Crystal, Case, Functional, Remark, Principal component of A(⁹³Nb) with the smallest absolute value [MHz], Intermediate-magnitude principal value of the ⁹³Nb hyperfine tensor [MHz], ⁹³Nb HFC principal value (largest in magnitude) [MHz], Core-polarisation (CP) term in the isotropic HFCC of niobium-93 [MHz]
monoclinic hafnium(IV) oxide, "Nb–Ca complex (Nb_Hf–Ca_Hf), charge -2, spin 1/2, about C1 symmetry, nucleus: Nb with 7 O at 1.95 to 2.27 Å, part of the defect and with the most spin", HSE06, "transition-metal guests' couplings missed their lab check; much of the isotropic part may be the PAW potential's error; the PAW potential put a test molecule's isotropic part far off; the orbital term is left out, and may be large", -112, -205, -463, -48.2